DFT results

PET-OMAD-S (machine-learned potential) predicts that ZrWHfC₃ (P3m1) has a mean atomic volume of 11.6 Å^3/atom.